{"formula": "VF3", "sg": "P42/mnm", "xc": "r²SCAN", "formation energy from the elements [eV/atom]": -3.23, "experiment": "VF3 (R-3c): formation enthalpy -1297 kJ/mol (298.15 K)"}